| Crystal | Space group | System | Functional | Remark | Result |
|---|---|---|---|---|---|
| H3SeBr | R3m | - | HSE06+D3 | - | unit-cell parameter a 5.635 angstrom; lattice constant c 9.285 angstrom; crystal density 3.159 g/cm³; ⟨d_NN⟩ 1.659 angstrom; average bond length from Se to its 3 closest atoms 1.513 angstrom |
| La₃ZnIn₂ | P3̄m1, No. 164 | (101̄0) facet, d_slab = 9.4 Å | GGA-PBEsol | - | electron work function 3.23 eV |
| NbMoSn₂S₈ | Pmm2, No. 25 | Sb-on-Sn substitution (site 2 of 2), substituted fraction x = 1/4 | optB88-vdW | doubtful: it includes the strain energy of another functional's geometry | substitutional energy 0.28 eV |
| Mg₂InBi | Pmmn, No. 59 | (100) facet, d_slab = 10.6 Å | rev-vdW-DF2 | doubtful: the cells may differ in a second way, such as a distortion that only some of them made, so their differences needn't come from the stated change | DOS within ~0.2 eV of E_F 0.429 states/eV per atom |
| ordered Mg₀.₅Cd₀.₅In₂O₄ | C2/m, No. 12 | neutral vacancy on the O sublattice (next to 1 Cd, 2 In and 1 Mg), 28-atom host supercell, chemical potentials taken from the elemental phases | r²SCAN | - | defect formation enthalpy ΔH_f 3.66 eV |
| Sc4Zr5 | I4/mmm | - | r2SCAN+SOC | - | DOS within ~0.4 eV of E_F 1.334 states/eV per atom |
| Pd₃TeSe₃ | Cm, No. 8 | - | HISS | - | mean atomic volume 20.4 Å³/atom |
| KCoCl₃ | P6₃/mmc, No. 194 | - | GGA-PBEsol | without LO-TO splitting | highest optical phonon frequency at Γ 275 cm^-1 |